1. HLaO2 in Pmn2_1: r²SCAN+D4 enthalpy of formation -2.8 eV/atom